Simulation summary

formula; symmetry; method; remark; excess enthalpy over a mechanical mixture of Pnma SnSCNF and Pnma SnSeCNF [meV atom⁻¹]
Sn4Se3SC4N4F4; Pm; HSE06; doubtful: it includes the strain energy of another functional's geometry; -0.046
Sn4SeS3C4N4F4; Pm; rev-vdW-DF2; -; 0.129